{"compound": "clean (0001) surface of titanium", "system": "surface Ti atom (bonded to 12 Ti; 2.2 Å below the surface's top heavy atom; one of 16 alike)", "method": "r2SCAN+rVV10", "shortest bond length Ti-Ti [Å]": 2.77, "longest bond length Ti-Ti [Å]": 2.99}